Simulation summary

* B3 AlAs, pair made of an arsenic monovacancy and a hydrogen interstitial defect, q = 0, C2v: PBEsol at r2SCAN's lattice (remark: the cell may be too small; may depend on the cell's size and k-points) mean separation of the defect's hydrogen atom from 2 neighbouring aluminum atoms 1.835 Å
* F_O-doped MgZnO2 (Pmc21) at 6.25% site fraction, 2.6×10²¹ F/cm³, ordered alloy, periodic array of neutral dopants, site beside 2 Mg and 2 Zn, at the undoped r2SCAN lattice, site symmetry m, no spin-orbit coupling: LAK on r2SCAN geometries (remark: not checked against measurements; another form is close in energy, and other methods may prefer it) doping-induced shift of the lowest sublevel of the split valence band edge -0.472 eV, SW of the lowest VBM sublevel 10 %, change in energy with doping of the next-to-lowest level arising from valence band edge splitting -0.071 eV, spectral weight of the second-lowest sublevel of the split valence band edge 76 %
* amorphous Ga-Zn oxide (Ga:Zn = 1:2), Zn atom (bonded to 4 O; 3.60 Å from the defect) at interstitial H (charge +1; as a hydroxyl; nearest metals Zn at 2.4 Å, Ga at 2.4 Å, Zn at 2.5 Å, Zn at 2.7 Å and Ga at 2.9 Å): r2SCAN (remark: not checked against measurements; a learned potential made the glass; without the cell's charged background, about 0.2 eV higher per unit of positive charge; with the core hole its sign may differ) initial-state zinc 1s core-electron binding energy minus its mean value in the film without defects 0.19 eV, ΔEB(Zn 1s, initial state) with respect to the same site in the defect-free cell 0.09 eV
* α-quartz SiO2 (No. 154), pair made of a zirconium atom occupying a silicon lattice site and a lithium interstitial defect, lowest-energy structure taken separately for each charge: HSE06 (remark: not checked against measurements) change in defect formation energy at -1.5% volumetric strain under hydrostatic deformation, charge state +1, Fermi level at the VBM 70 meV, change in defect formation energy at +1.5% volumetric strain under hydrostatic deformation, charge state +1, Fermi level at the VBM -61 meV, ΔE_form (-2% biaxial strain, (001) plane, q = +1, EF at VBM) 215 meV, ΔE_form (+2% biaxial strain, (001) plane, q = +1, EF at VBM) -162 meV, strain-induced shift in formation energy for the lowest-energy defect orientation, uniaxial stress along [100], -1% strain, q = +1, EF = E_VBM -18 meV, strain-induced shift in formation energy for the lowest-energy defect orientation, uniaxial stress along [100], +1% strain, q = +1, EF = E_VBM -69 meV
* organosilicate glass (SiCOH) with CH3/Si = 1 (Si22C22O33H66 model), reaction Si-CH3 + H2S → Si-SH + CH4 of one molecule with one Si-CH3 bond, attack on Si bonded to 2 O and 2 C, cleaving one 1.85 Å bond to C that carries 3 H and 1 Si, at 111°, 111° and 113° to that bond, site chosen for low TS energy: PBE0-D3(BJ) on r2SCAN+rVV10 geometries (remark: the same calculation in r2SCAN+rVV10 missed its lab check on reaction energies; the glass is a bond-switching model) reaction energy E_rxn (w.r.t. the isolated molecule and bare glass, by-product outgassed, negative if downhill) -0.71 eV
* Cl on O's site in amorphous Ga-Zn oxide (Ga:Zn = 2:1): HSE06 (relaxed in HSE06) (remark: a learned potential made the glass; not checked against measurements; a lower hop is often missed; one hop doesn't show how mobile it is) std. dev. over sites of the minimum single-hop Cl migration energy, charge state +1 0.87 eV
* reaction H2O* + I* → HI* + OH* on Al-terminated NiAl(100): harmonic transition-state theory on rev-vdW-DF2 (remark: this method missed its lab check on barriers; no saddle was found on the path) log10(k_rev/s⁻¹) at 300 °C, per site at unit coverages 13.0
* Al–Ti co-doped polar o-phase Hf0.5Zr0.5O2 (Pca2_1) with Al on 6.25% and Ti on 3.12% of cation sites, compensated by vacancies on 1.56% of O sites, zero stress, single Zr15Hf14Al2TiO63 SQS cell, homogeneous polarization switching with polar and spacer layers interchanged: r2SCAN+rVV10 (remark: this method missed its lab check; real films switch at far lower fields) homogeneous-switching coercive field from the path's steepest slope, forward 7.3 MV/cm, homogeneous-switching coercive field from the path's steepest slope, backward 5.9 MV/cm
* CuCl(110), reaction Cu* + Cl* + HBr(g) → Cu vacancy + CuBr(g) + HCl(g) at a top Cu atom (originally bonded to 3 Cl), 1.60 nm² cell: HSE06-D3(BJ)//r2SCAN+rVV10 (remark: r2SCAN+rVV10 missed its lab check on which materials etch; the whole slab distorted, so it may not be the real surface) energy change of the overall reaction per etched atom 2.69 eV
* Mn on the Co site at the Σ9 (221)[1-10] symmetric tilt GB in CaF₂-type CoSi2, 2.36 solute atoms/nm²: r2SCAN + Landauer transport (remark: this method missed its lab check on pure metals' clean boundaries; a lower, rearranged form isn't counted; what a magnetic solute adds depends strongly on the functional; the functionals differ on the solute's moment; may not be converged) spin-resolved specific resistance (spin up) 4.06 fΩ m², RA_↓ 3.03 fΩ m²
* intermediate in H3O⁺-mediated acid hydrolysis of the Si-Ge bond of SiH2(OH)-GeH3, a SiGe cluster model, in aqueous solution, 3 further explicit waters, etchant at 1 mol/L, direct path with no adduct; at this point: with the bond broken and a new group on the center: B3LYP-D4/C-PCM Si-Ge bond distance (bond to the leaving group) 4.159 Å
* bare Si(100), with buckled dimers (p(2×2)), N atom (in C12H29N3Ta; bonded to 2 C and Ta; one of 2 alike) of reacted Ta(NtBu)(NEt2)3 (split into C12H29N3Ta (on Si) and C4H10N (on Si)), coverage 0.42 per nm²: PBEsol ΔSCF on r2SCAN+rVV10 geometries (remark: its lab check passed, but had no case like this; other products may be lower) N 1s core ionization energy (relative to the vacuum level of the surface with no adsorbate, calibrated using one experimental peak) 403.72 eV
* cubic ordered In0.25Al0.75As (No. 215), ruthenium atom occupying an indium lattice site, chemically ordered alloy: HSE06 most positive stable charge state 1 e, lowest stable net charge -2 e
* ordered Hf0.5Zr0.5O2 (No. 65), platinum atom occupying a zirconium lattice site: HSE06 (remark: a charge may not be stable) zero-phonon transition energy for hole capture by the q = -1 defect 3.34 eV, structural relaxation energy after a defect of charge -1 captures a hole 1.67 eV, average phonon energy ⟨ħω⟩ for hole trapping at a defect of charge -1 59 meV, Huang–Rhys factor S (lower bound, hole capture, q = -1) 28.2, classical barrier ΔEb for non-radiative hole capture in the -1 charge state 0.42 eV, peak emission energy Eem for hole capture at charge -1 (if radiative) 1.67 eV
* HOCl + SiH3(GeH3) reaction yielding HCl + SiH2(OH)(GeH3) in water, pure water as a continuum only, non-dissociated solutes at 1 mol/L: r2SCAN-D4/SMD//B3LYP-D4 (remark: checked against only a few measurements) free energy of reaction ΔGr (T = 25 °C) -321.5 kJ/mol
* Mg- and Nb-codoped o-ZrO2 (Pca2₁), Mg at 6.25% and Nb at 12.5% of the cation sublattice, 0 GPa, one Zr26Nb4Mg2O64 quasirandom supercell, spatially uniform +P to −P switching, cross-plane oxygen motion through Pbcm: LDA (remark: not checked against measurements) energy barrier to polarisation reversal, ΔEb 129.6 meV per formula unit, E_reversed − E_initial (dopants fixed in place) 5.0 meV per formula unit, switched charge density along c divided by two (Ps) 67.8 μC cm⁻²
* [Cu(NO3)3]²⁻(aq), distorted trigonal planar, singlet, ligand bound by 3 O; ligand, in any protonation state: nitrate: B3LYP-D4/C-PCM with no outer waters length of the shortest bond between Cu and the ligand's O 2.001 Å, longest Cu–O ligand donor-atom distance 2.191 Å
* hexagonal GaN, copper atom occupying a gallium lattice site, charge state -2: r2SCAN (remark: such values missed their lab check, which had only other elements) initial-state chemical shift of the Ga 2p binding energy with respect to the defect-free host, averaged over 5 atoms located 3.1 Å from the center of the defect -0.93 eV, initial-state chemical shift of the Ga 2p binding energy with respect to the defect-free host, averaged over 6 atoms located 3.2 Å from the center of the defect -0.94 eV
* amorphous indium gallium oxide with an atomic In:Ga ratio of 1:5, Ga atom (bonded to 4 O; to 5 O without the defect; 3.08 Å from the defect) at an O vacancy (charge +2; the missing O was bonded to 1 In and 2 Ga; nearest metals In at 2.3 Å, Ga at 2.5 Å, Ga at 2.9 Å, Ga at 3.1 Å and Ga at 3.3 Å): HSE06 on r2SCAN geometries (remark: such values missed their lab check; a learned potential made the glass; includes a lasting rearrangement of the glass) ⁷¹Ga quadrupolar coupling constant C_Q -24.1 MHz
* cubic MgO (No. 225), nitrogen atom occupying an oxygen lattice site, N↑ − N↓ equivalent to 2 μB at q = +1 and 1 μB at q = 0: DD-r2SCAN (remark: such barriers missed their lab check, and real ones can be far lower) activation barrier for capture of a hole at charge 0, Marcus model 0.13 eV
* isolated Pt atom on suspended defect-free single-layer 2H-WSe2, strained 6% biaxially in tension, adatom binding site, substrate supercell of 81 atoms: HSE06+rVV10 on r2SCAN+rVV10 geometries absolute HOMO level on the vacuum scale, atom side -5.56 eV, LUMO level, with the atom-side vacuum level as zero -4.45 eV
* 4H-SiC, pair made of a phosphorus atom occupying a carbon lattice site and a vanadium atom occupying a silicon lattice site, lowest-energy structure taken separately for each charge: r2SCAN (remark: not checked against measurements) relaxation volume at charge +1, Fermi level at the top of the valence band 13.5 Å^3, defect relaxation volume in charge state +1 at EF = E_CBM 13.8 Å^3, change in formation energy per unit tensile biaxial strain in the (001) plane for charge state +1 with the Fermi level at the valence band maximum -503 meV/%, strain derivative of the defect formation energy for uniaxial stress along [100] (tensile strain positive), charge state +1, EF at the VBM, minimum over defect orientations -202 meV/%, maximum strain derivative of the defect formation energy over orientations, uniaxial tension along [100], charge state +1, Fermi level at the VBM -200 meV/%
* amorphous indium zinc oxide with an atomic In:Zn ratio of 2:1, O atom (of a hydroxyl; neighbours Zn at 1.90 Å (which has 4 O), Zn at 2.18 Å (5 O), Zn at 2.30 Å (5 O); H at 0.972 Å; 0.97 Å from the defect) at interstitial H (charge -1; as a hydroxyl; nearest metals Zn at 2.4 Å, Zn at 2.7 Å, Zn at 2.7 Å, In at 2.8 Å and In at 2.9 Å): HSE06 on r2SCAN geometries (remark: such values missed their lab check; a learned potential made the glass; it may ionize in a larger cell; metals trap two of the electrons, and in HSE06 such forms are almost never as stable as charge +1; includes a lasting rearrangement of the glass) oxygen-17 quadrupolar coupling C_Q -6.75 MHz, quadrupole asymmetry parameter η 0.44
* a single B adatom on Pt(111): r2SCAN+rVV10 (remark: the program warned about an electronic state) shortest distance to an Pt atom at the transition state of the lowest-barrier hop 1.90 Å, zTS − z_top(clean) for the lowest-barrier hop 1.04 Å, atoms-in-molecules (AIM) charge at the saddle point of the minimum-barrier hop 0.95 e, magnitude of the adatom's Hirshfeld spin moment at the transition state of the lowest-barrier hop 0.00 μ_B